According to r2SCAN ΔSCF on r2SCAN+rVV10 geometries, a surface Al atom (bonded to 3 O, and to N of the adsorbate; 0.2 Å below the adsorbate-free surface's top heavy atom) beside intact adsorbed NH3 on bare amorphous Al<sub>2</sub>O<sub>3</sub> substrate (coverage 0.90 per nm²) (remark: one small patch, and a learned potential made the glass; its calibration, in a metal, may not carry over) has an Al 2p3/2 binding energy (referenced to the vacuum level of the adsorbate-free surface, calibrated to one measured line) of 79.38 eV.
According to r²SCAN, beryllium- and zirconium-codoped wurtzite AlN, with 8.33% and 8.33% of cation sites occupied, respectively (stress-free, one quasi-random Al40Be4Zr4N48 cell, uniform polarization reversal through the layered hexagonal structure) (remark: the same calculation in r2SCAN+rVV10 missed its lab check; real films switch at far lower fields) has an intrinsic E<sub>c</sub> from the steepest slope of the path (forward) of 22.2 MV/cm and an intrinsic coercive field for backward switching, from the steepest slope of the energy path of 23.5 MV/cm.
At the r2SCAN+rVV10 level, the band of the rock of CH3 bonded to Si (mixed with the antisymmetric Si-C stretch of CH3 bonded to Si; the 3rd highest in wavenumber of 3 such; one mode per cell) at the reacting site after the step O-H* + HfCl4 → O-HfCl3* + HCl on α-cristobalite SiO2(101) with 2.4 OSiMe3 and 2.4 OH per nm² (1.6 nm² cell) (remark: such values missed their lab check in r2SCAN+rVV10; one of several forms of this termination; the product may have lower forms) shows a vibrational frequency in the harmonic approximation of 706 cm-1 and a harmonic wavenumber with deuterium substituted for hydrogen of 554 cm-1.
According to RPBE//rev-vdW-DF2, RhCl(CO)<sub>2</sub>(ads) → Rh(CO)<sub>2</sub>(ads) + Cl(ads) over Cl-precovered (5.9 per nm²) Al/Rh-terminated RhAl(110) (1.01 nm² cell) (remark: the saddle has no imaginary mode on a rigid slab) has an energy of the activated complex relative to the reactant in the gas phase of -0.21 eV.
At the r2SCAN+rVV10 level, the band of the Hf-O stretch of OH bonded to two Hf (mixed with the antisymmetric W-F stretch of F bonded to Hf and W; antisymmetric Hf-O stretch of O bonded to three Hf and W; the lower in wavenumber of 2 such; one mode per cell) at the reacting site after the step O-H* + WF6 → O-WF5* + HF on hydroxylated (-111)-oriented monoclinic HfO<sub>2</sub> surface with 2.3 × 10¹⁴ terminal and 2.3 × 10¹⁴ bridging OH per cm² (1.3 nm² cell) (remark: such values missed their lab check in r2SCAN+rVV10; other bonds also changed, which the equation doesn't show; the product may have lower forms; less sure, as it couples to atoms that were held) shows a vibrational frequency in the harmonic approximation of 440 cm-1 and a harmonic wavenumber with deuterium substituted for hydrogen of 433 cm-1.
According to r²SCAN, an O atom (bonded to 2 Ga and 1 Zn; 2.93 Å from the defect) at an O vacancy (charge 0; the missing O was bonded to 2 Ga and 1 Zn; nearest metals Ga at 1.5 Å, Ga at 1.6 Å, Zn at 2.4 Å, Zn at 3.1 Å and Ga at 3.2 Å) in gallium zinc oxide (amorphous, 2 Ga per 1 Zn) (remark: not checked against measurements; a learned potential made the glass; with the core hole its sign may differ) has an initial-state chemical shift of the O 1s binding energy from its mean in the defect-free film of -0.48 eV and a ΔE<sub>B</sub>(O 1s, initial state) with respect to the same site in the defect-free cell of -0.22 eV.
At the HSE06 level, the (v<sub>As</sub> + H<sub>i</sub>) complex in zincblende GaAs (net spin 0 μB at charge 0 and 1 μB at charge -1, in a metastable form at charge 0 and -1) (remark: one charge is never the lowest (negative U)) shows a configuration coordinate displacement ΔQ for the 0/-1 transition of 5.48 amu^½ Å and a max. atomic displacement, 0/-1 of 0.58 Å.
At the PBEsol level, Mn diffusion in fcc Ir (bulk) (remark: the same calculation in r2SCAN missed its lab check) shows a ΔE<sub>sub</sub> of Mn relative to the most stable Mn state there of 0.00 eV and an E(Mn_Ir + V_Ir pair) − E(most stable Mn state there) of 1.90 eV.